Relaxed structures from a DFT study of interstitial C near the interface of SiO2 on 4H-SiC(1-100)

They can include metastable forms and reference structures, such as a clean host or a free molecule. Learned potentials proposed many of the starting structures, and made any amorphous part.

A periodic cell (C81H4O69Si112, charge -2), relaxed in HSE06:
266
Lattice="12.3112 0 0 0 10.0772 0 -0.1149 0.7693 25.09" pbc="T T T"
C 4.676 7.42 0.049
Si 7.707 5.147 0.226
C 1.569 7.171 0.231
H 3.059 10.046 0.225
Si 1.628 5.252 0.331
C 7.827 7.078 0.286
Si 10.807 5.125 0.364
C 10.789 7.019 0.353
C 6.16 4.538 1.101
Si 3.116 7.76 1.13
Si 6.23 7.771 1.061
Si 0.033 2.647 1.192
Si 6.163 2.707 1.216
Si 3.035 2.797 1.181
C 0.044 4.527 1.161
C 9.241 4.531 1.173
Si 0.03 7.733 1.16
Si 9.278 7.754 1.222
C 3.076 9.63 1.242
C 9.244 9.649 1.217
C 12.276 9.613 1.219
C 6.205 9.662 1.167
Si 9.239 2.694 1.262
C 2.997 4.588 1.27
Si 4.631 0.207 2.039
C 4.593 2.09 2.041
Si 1.529 0.181 2.072
Si 7.707 0.182 2.105
Si 10.772 0.18 2.117
C 1.541 2.047 2.09
C 7.699 2.064 2.114
C 10.792 2.069 2.108
Si 6.1 5.21 2.839
Si 0.024 5.178 2.939
Si 3.077 5.212 2.917
Si 9.222 5.199 2.928
C 0.013 7.084 2.938
C 3.092 7.12 2.926
C 6.173 7.115 2.868
C 9.253 7.098 2.974
Si 1.539 2.703 3.835
Si 4.6 2.709 3.806
Si 7.69 2.706 3.845
C 4.611 4.591 3.834
C 7.666 4.594 3.806
C 10.771 4.582 3.836
Si 1.554 7.723 3.817
Si 4.632 7.737 3.781
Si 7.693 7.719 3.808
Si 10.793 7.717 3.837
C 1.531 9.611 3.85
C 4.63 9.628 3.823
Si 10.782 2.697 3.852
C 1.535 4.589 3.888
C 7.701 9.608 3.863
C 10.775 9.607 3.875
Si 0.005 0.174 4.731
Si 3.081 0.175 4.699
Si 6.156 0.179 4.707
Si 9.237 0.173 4.734
C 0 2.068 4.742
C 3.075 2.069 4.72
C 6.147 2.071 4.707
C 9.237 2.071 4.739
Si 1.528 5.214 5.626
Si 4.613 5.217 5.58
Si 7.684 5.217 5.575
Si 10.772 5.214 5.598
C 1.539 7.109 5.62
C 4.626 7.115 5.585
C 7.697 7.109 5.599
C 10.782 7.106 5.621
Si -0.008 2.7 6.493
Si 3.071 2.699 6.471
Si 6.153 2.698 6.457
Si 9.239 2.7 6.494
C -0.02 4.588 6.525
C 3.079 4.588 6.512
C 6.148 4.585 6.474
C 9.232 4.589 6.488
Si 0.001 7.733 6.502
Si 3.087 7.732 6.477
Si 6.161 7.736 6.466
Si 9.237 7.734 6.482
C -0.002 9.62 6.512
C 3.076 9.622 6.488
C 6.161 9.624 6.488
C 9.242 9.623 6.511
C 4.617 2.07 7.333
Si 4.618 10.253 7.347
C 1.525 2.072 7.368
C 7.692 2.073 7.361
C 10.776 2.081 7.41
Si 1.537 10.255 7.37
Si 7.699 10.257 7.364
Si 10.778 10.259 7.391
Si 6.149 5.219 8.227
C 6.171 7.111 8.246
Si -0.027 5.22 8.286
Si 3.079 5.216 8.278
Si 9.234 5.222 8.256
C -0.011 7.112 8.297
C 3.087 7.111 8.275
C 9.238 7.115 8.269
Si 1.514 2.692 9.122
Si 4.62 2.7 9.072
Si 7.689 2.704 9.115
C 7.682 4.591 9.1
Si 1.54 7.737 9.148
Si 4.648 7.726 9.133
Si 7.701 7.743 9.139
C 4.623 9.61 9.12
C 7.706 9.629 9.142
Si 10.776 2.709 9.183
C 1.515 4.582 9.154
C 4.636 4.589 9.171
C 10.748 4.601 9.22
Si 10.757 7.743 9.175
C 1.529 9.624 9.156
C 10.781 9.632 9.174
C 3.081 2.042 9.911
C 6.135 2.066 9.957
C 9.219 2.077 10.022
Si 3.088 10.223 9.997
Si 6.154 10.261 9.981
Si 9.241 10.272 10.032
C 0.011 2.092 10.105
Si 0.003 10.265 10.07
Si 7.672 5.231 10.838
Si 1.507 5.231 10.907
C 1.544 7.122 10.931
C 4.691 7.11 10.924
C 7.705 7.131 10.928
Si 4.673 5.216 10.969
Si 10.736 5.254 11.014
C 10.734 7.147 10.988
Si 3.062 2.698 11.599
Si 6.092 2.674 11.702
C 3.059 4.585 11.735
Si 9.231 2.686 11.785
C 9.139 4.565 11.789
Si 3.136 7.693 11.763
Si -0.007 7.757 11.798
Si 6.2 7.803 11.814
C 3.101 9.566 11.783
C 6.162 9.677 11.751
C 9.243 9.695 11.821
Si 0.011 2.749 11.909
C 6.229 4.546 11.851
C -0.021 4.644 11.915
Si 9.198 7.818 11.854
C 0.006 9.622 11.866
C 1.638 2.053 12.638
C 4.538 2.092 12.588
C 7.626 2.121 12.629
Si 4.616 10.279 12.637
C 10.76 2.085 12.701
Si 1.592 10.225 12.661
Si 7.673 10.332 12.651
Si 10.786 10.29 12.761
O 8.709 4.935 13.144
O 3.308 6.923 13.218
O -0.055 7.095 13.3
Si 3.009 5.336 13.431
O 6.409 7.5 13.443
Si 7.166 4.441 13.513
O 8.996 7.564 13.484
Si 0.105 5.499 13.593
H 10.696 2.465 13.729
O 2.139 2.521 13.923
O 7.332 2.829 13.869
H 4.654 9.828 14.044
Si 3.776 2.78 14.116
O 1.585 5.252 14.175
O 1.741 9.728 14.193
O 7.635 9.724 14.165
O 4.012 4.404 14.315
Si 7.682 8.097 14.306
O 10.842 9.817 14.327
O 6.631 5.105 14.85
O 11.414 5.058 14.773
O 4.191 2.108 15.498
Si 1.781 9.029 15.64
O 2.817 7.78 15.721
O 7.682 7.818 15.892
O 0.262 8.543 15.94
Si 11.21 9.423 15.855
Si 11.326 4.694 16.345
Si 6.096 5.186 16.37
O 5.078 6.448 16.436
O 10.981 3.119 16.462
O 9.988 8.681 16.564
O 11.53 0.65 16.721
O 2.297 10.145 16.702
Si 3.99 7.558 16.831
Si 4.172 2.864 16.931
O 5.446 3.831 16.965
O 10.108 5.511 16.99
O 2.909 3.848 17.13
O 0.426 4.936 17.135
O 4.62 9.055 17.106
O 7.409 5.3 17.247
Si 8.533 8.375 17.196
Si 11.645 2.038 17.468
Si 3.572 10.176 17.714
O 0.87 2.443 17.754
O 4.172 1.59 17.935
Si 1.486 3.935 17.877
O 7.813 9.686 17.855
Si 8.808 5.564 17.958
O 3.233 7.128 18.194
O 8.694 7.169 18.292
O 10.925 2.054 18.894
O 8.962 4.364 19.036
O 3.097 9.621 19.152
O 1.74 4.348 19.407
Si 7.97 10.266 19.404
Si 3.247 8.044 19.541
O 7.834 1.847 19.619
O 9.507 9.782 19.64
Si 8.477 3.307 20.213
O 4.703 7.84 20.167
O 6.885 9.434 20.299
O 1.96 7.621 20.373
O 11.596 8.146 20.432
Si 11.136 2.135 20.504
Si 10.56 9.362 20.796
O 0.025 3.101 20.92
Si 1.097 4.301 20.904
O 9.763 2.777 21.047
Si 6.055 8.186 20.993
O 0.349 5.734 21.108
O 6.912 6.825 21.061
Si 0.551 7.344 21.107
O 11.419 10.719 21.06
O 7.657 4.29 21.203
O 2.232 3.913 21.986
O 9.562 8.977 21.985
Si 7.618 5.718 22.093
O 9.123 6.428 22.329
O 5.526 8.61 22.443
O 0.684 7.915 22.588
Si 9.302 7.852 23.1
O 2.964 9.114 23.063
O 4.25 4.744 23.447
Si 2.715 4.279 23.506
Si 4.51 9.187 23.548
C 6.939 5.531 23.699
Si 1.475 8.814 23.657
O 0.777 10.301 23.705
O 4.989 10.743 23.674
O 10.525 0.842 23.925
O 7.691 0.925 23.893
O 1.62 5.417 23.899
H 10.696 5.476 24.041
O 10.63 8.054 24.025
O 8.009 8.28 24.006
Si 5.305 5.599 24.372
O 4.387 6.975 24.417
Si 12.009 1.027 24.603
Si 6.221 1.182 24.581
Si 9.112 1.2 24.642
O 2.715 3.118 24.666
O -0.092 2.641 24.805
O 6.043 2.765 24.828
O 9.149 2.814 24.859

A periodic cell (C80H4O69Si112), relaxed in r2SCAN:
265
Lattice="12.3112 0 0 0 10.0772 0 -0.1149 0.7693 25.09" pbc="T T T"
Si 4.578 4.852 0.041
Si 7.665 5.143 0.019
C 4.635 7.551 0.047
C 7.784 7.075 0.141
Si 1.562 5.273 0.246
C 1.545 7.183 0.185
H 3.02 10.077 0.189
Si 10.808 5.14 0.308
C 10.782 7.036 0.341
C 6.145 4.544 1.008
Si 6.223 7.841 1.003
Si 2.994 2.699 1.142
C 0.051 4.541 1.135
C 9.197 4.547 1.07
C 3.077 4.594 1.14
Si 3.068 7.825 1.104
C 6.205 9.717 1.115
Si 0 2.656 1.153
Si 6.171 2.692 1.178
Si 9.224 2.708 1.21
Si 9.242 7.748 1.165
Si 0.012 7.753 1.151
C 12.254 9.633 1.174
C 3.044 9.677 1.211
C 9.213 9.65 1.152
Si 4.622 0.214 2.008
C 4.583 2.1 1.986
Si 1.497 0.198 2.052
Si 7.702 0.204 2.075
Si 10.744 0.183 2.077
C 1.512 2.073 2.066
C 7.693 2.09 2.084
C 10.767 2.082 2.065
Si 6.151 5.231 2.819
C 6.18 7.132 2.8
Si 0.014 5.2 2.914
Si 3.092 5.234 2.896
Si 9.212 5.214 2.869
C 0.009 7.1 2.914
C 3.086 7.13 2.873
C 9.238 7.109 2.918
Si 4.633 7.748 3.748
Si 1.529 2.708 3.824
Si 4.6 2.712 3.782
Si 7.69 2.713 3.829
Si 10.768 2.704 3.825
C 1.552 4.597 3.814
C 4.628 4.604 3.769
C 7.677 4.602 3.768
C 10.761 4.592 3.783
Si 1.545 7.737 3.802
Si 7.693 7.736 3.781
Si 10.778 7.73 3.81
C 1.521 9.625 3.818
C 4.624 9.638 3.784
C 7.694 9.624 3.826
C 10.76 9.62 3.836
Si -0.009 0.18 4.715
Si 3.074 0.181 4.684
Si 6.151 0.185 4.692
Si 9.229 0.182 4.72
C -0.01 2.08 4.712
C 3.072 2.08 4.687
C 6.141 2.081 4.677
C 9.231 2.081 4.715
C 4.624 7.123 5.543
Si 1.536 5.224 5.593
Si 4.618 5.227 5.555
Si 7.686 5.228 5.559
Si 10.764 5.224 5.57
C 1.538 7.117 5.588
C 7.692 7.119 5.564
C 10.772 7.115 5.586
Si 6.148 2.703 6.447
C 6.147 4.591 6.443
Si -0.014 2.705 6.48
Si 3.068 2.703 6.461
Si 9.234 2.705 6.485
C -0.017 4.595 6.478
C 3.081 4.594 6.474
C 9.23 4.595 6.461
Si -0.007 7.739 6.485
Si 3.084 7.739 6.463
Si 6.157 7.743 6.452
Si 9.232 7.741 6.47
C -0.01 9.627 6.489
C 3.071 9.628 6.465
C 6.154 9.631 6.465
C 9.235 9.63 6.49
C 4.612 2.075 7.318
C 7.686 2.078 7.344
Si 4.612 10.257 7.343
C 1.52 2.078 7.35
C 10.772 2.086 7.394
Si 1.529 10.259 7.365
Si 7.693 10.261 7.36
Si 10.772 10.263 7.388
Si 6.143 5.222 8.217
Si 9.23 5.226 8.247
C 6.164 7.114 8.226
Si -0.028 5.223 8.267
Si 3.076 5.22 8.267
C -0.017 7.116 8.273
C 3.082 7.114 8.253
C 9.231 7.119 8.251
Si 1.508 2.694 9.122
Si 4.614 2.701 9.072
Si 7.684 2.704 9.113
C 1.509 4.585 9.14
C 7.676 4.592 9.083
Si 1.533 7.739 9.142
Si 4.641 7.728 9.13
Si 7.695 7.745 9.138
C 1.521 9.626 9.147
C 4.615 9.612 9.112
C 7.7 9.63 9.134
Si 10.772 2.71 9.182
C 4.628 4.59 9.155
C 10.748 4.602 9.199
Si 10.751 7.745 9.173
C 10.777 9.634 9.169
C 3.073 2.043 9.908
C 6.129 2.066 9.951
C 9.215 2.075 10.015
Si 3.079 10.222 10.004
Si 6.148 10.259 9.986
Si 9.236 10.269 10.04
C 0.005 2.095 10.106
Si -0.003 10.267 10.081
Si 7.665 5.23 10.833
Si 1.498 5.231 10.914
C 1.535 7.122 10.923
C 4.68 7.108 10.92
C 7.698 7.128 10.925
Si 4.664 5.215 10.973
Si 10.736 5.253 11.011
C 10.729 7.146 10.985
Si 3.053 2.693 11.608
Si 6.085 2.671 11.705
C 3.048 4.582 11.741
Si 9.227 2.679 11.788
C 6.225 4.544 11.849
C 9.138 4.556 11.764
Si 3.126 7.691 11.771
Si -0.013 7.759 11.805
Si 6.19 7.795 11.822
C 3.09 9.562 11.791
C 6.155 9.669 11.754
C 9.238 9.687 11.832
Si 0.001 2.75 11.928
C -0.034 4.646 11.934
Si 9.191 7.811 11.87
C -0.002 9.621 11.882
C 1.629 2.042 12.647
C 4.534 2.084 12.585
C 7.621 2.109 12.622
Si 4.61 10.27 12.647
C 10.75 2.081 12.715
Si 1.586 10.214 12.694
Si 7.665 10.321 12.666
Si 10.776 10.284 12.791
O 8.717 4.937 13.138
O 3.289 6.919 13.228
O -0.056 7.106 13.31
Si 7.174 4.44 13.514
Si 2.997 5.326 13.451
O 6.395 7.486 13.452
O 8.984 7.556 13.504
Si 0.083 5.51 13.63
H 10.678 2.472 13.739
O 2.141 2.517 13.947
O 7.327 2.827 13.877
Si 3.785 2.767 14.121
H 4.648 9.813 14.052
O 1.568 5.238 14.198
O 1.742 9.714 14.23
O 7.622 9.713 14.182
O 4.017 4.396 14.323
Si 7.664 8.084 14.333
O 10.826 9.817 14.365
O 11.377 5.133 14.834
O 6.674 5.107 14.863
O 4.224 2.062 15.481
Si 1.767 8.996 15.678
O 2.79 7.73 15.759
O 7.647 7.811 15.929
Si 11.18 9.399 15.897
O 0.239 8.523 15.969
O 11.015 3.089 16.419
Si 11.316 4.683 16.39
Si 6.115 5.155 16.375
O 5.094 6.413 16.411
O 9.955 8.643 16.602
O 11.482 0.607 16.812
Si 4.014 7.524 16.819
O 2.29 10.085 16.777
Si 4.193 2.824 16.911
O 5.463 3.795 16.959
O 2.918 3.806 17.065
O 4.649 9.027 17.063
O 0.437 4.915 17.151
O 10.111 5.402 17.181
Si 8.495 8.355 17.243
O 7.416 5.254 17.282
Si 11.642 2.033 17.474
Si 3.618 10.135 17.725
O 0.878 2.407 17.766
Si 1.513 3.898 17.84
O 4.189 1.564 17.934
O 7.782 9.665 17.946
Si 8.764 5.531 18.078
O 3.34 7.085 18.229
O 8.645 7.152 18.36
O 10.913 2.164 18.907
O 3.27 9.568 19.205
O 8.78 4.42 19.284
O 1.828 4.32 19.367
Si 8.029 10.217 19.495
Si 3.403 7.987 19.576
O 9.607 9.797 19.584
O 7.86 1.795 19.846
O 4.856 7.722 20.227
O 11.74 8.152 20.311
Si 8.486 3.278 20.44
O 2.124 7.581 20.449
O 7.069 9.271 20.444
Si 11.201 2.158 20.505
Si 10.696 9.357 20.693
Si 1.182 4.293 20.848
O 0.117 3.093 20.937
O 11.523 0.645 21.003
Si 0.652 7.331 21.048
O 0.43 5.723 21.069
Si 6.127 8.117 21.148
O 9.857 2.783 21.153
O 6.87 6.716 21.544
O 7.744 4.189 21.633
O 2.357 3.925 21.931
O 9.703 8.911 21.878
Si 7.734 5.642 22.451
O 9.215 6.385 22.515
O 0.668 7.902 22.548
O 5.513 8.72 22.498
O 2.925 9.158 23.027
Si 9.402 7.912 23.071
Si 2.699 4.226 23.477
Si 4.45 9.308 23.532
Si 1.432 8.836 23.599
O 4.911 0.79 23.669
O 4.219 4.763 23.743
O 0.747 10.323 23.656
O 7.662 0.942 23.81
O 1.599 5.383 23.848
O 10.498 0.867 23.858
O 8.041 8.355 23.885
H 10.795 5.488 23.994
O 10.697 8.154 24.02
O 4.473 7.069 24.417
Si 6.212 1.236 24.52
Si 11.978 1.046 24.551
Si 9.082 1.211 24.575
O 2.636 3.049 24.631
O 12.189 2.664 24.763
O 6.107 2.837 24.756
O 9.105 2.83 24.802
